Calculated properties

compound, symmetry, system, theory, remark, result
D023 hafnium trialuminide, I4/mmm, "uniaxial [001] strain of +2%, laterally clamped", LDA, -, density of states N(E) averaged over approximately EF ± 0.2 eV 0.269 states/eV per atom
Y2Re4SiGeC2, Amm2, -, WC, -, density of states N(E) averaged over approximately EF ± 0.2 eV 0.470 states/eV per atom
Nb₄VN₅, R3̄m, -, LDA, -, density of states N(E) averaged over approximately EF ± 0.2 eV 0.546 states/eV per atom
PtAgCuAl, Pmmm, "uniaxial [010] strain of +1%, laterally clamped", optB88-vdW, -, density of states N(E) averaged over approximately EF ± 0.2 eV 0.372 states/eV per atom; average Fermi velocity 7.336 10⁵ m/s; energy difference ΔE with respect to the unstrained lattice 0.950 meV per atom; uniaxial stress σ (positive in tension) 1.929 GPa
TiReGe, P6̄2m, uniaxially strained by +2% along [112̄0], PBE, "doubtful: the k-mesh, or the interpolation on it, may be too coarse", density of states N(E) averaged over approximately EF ± 0.2 eV 0.238 states/eV per atom
W2MoPd3Si3, I4mm, -, optB88-vdW, -, density of states N(E) averaged over approximately EF ± 0.2 eV 0.864 states/eV per atom
CrTaSe₄, Cmmm, -, r2SCAN+rVV10, -, density of states N(E) averaged over approximately EF ± 0.2 eV 0.338 states/eV per atom; spin polarization ratio near the Fermi energy 52.22 %; largest local magnetic moment (spin contribution) 2.967 μB
Sr₂MnS₄, I4/mmm, (001)-plane biaxial strain: +3.6%, PBEsol, -, density of states N(E) averaged over approximately EF ± 0.2 eV 0.515 states/eV per atom; spin polarization ratio near the Fermi energy 17.24 %; largest local magnetic moment (spin contribution) 3.123 μB; average of the two in-plane principal stresses (tension taken as positive) 2.943 GPa